{"compound": "GaMe3 adsorbed on W(110), with half a layer of O in threefold hollows (2×1)", "system": "adsorbed without dissociation, 0.88/nm²", "method": "r2SCAN+rVV10", "remark": "at best metastable, as a reacted form is lower in r2SCAN+rVV10", "shortest bond from adsorbate Ga to surface O [Å]": 2.26, "largest change in Ga-C bond length on adsorption [Å]": 0.023}
{"compound": "GaEt3 adsorbed on amorphous HfO2 with 6.7 OH per nm²", "system": "adsorbed without dissociation, 0.84/nm²", "method": "r2SCAN+rVV10", "remark": "one small patch, and a learned potential made the glass", "shortest bond from adsorbate Ga to surface O [Å]": 2.07, "largest change in Ga-C bond length on adsorption [Å]": 0.030}
{"compound": "GaEt3 adsorbed on hydroxylated α-Al2O3(0001), with 15.3 bridging OH per nm²", "system": "adsorbed without dissociation, 0.73/nm²", "method": "r2SCAN+rVV10", "shortest bond from adsorbate Ga to surface O [Å]": 2.13, "largest change in Ga-C bond length on adsorption [Å]": 0.042}